Within r2SCAN meta-GGA, an O atom (bonded to 1 Ga and 3 Zn; 3.75 Å from the defect) at interstitial H (charge -1; as a hydroxyl; nearest metals Ga at 2.4 Å, Zn at 2.5 Å, In at 3.1 Å, Ga at 3.4 Å and Zn at 3.6 Å) in InGaZnO₄ (amorphous, low density, 5.53 g/cm³) (remark: not checked against measurements; a learned potential made the glass; metals trap two of the electrons, and in HSE06 such forms are almost never as stable as charge +1; includes a lasting rearrangement of the glass; without the cell's charged background, about 0.2 eV higher per unit of positive charge; with the core hole its sign may differ) is found to have an initial-state O 1s binding-energy shift (relative to its element's mean in the defect-free film) of 0.07 eV and an initial-state O 1s binding-energy shift (relative to the same atom without the defect) of -0.08 eV.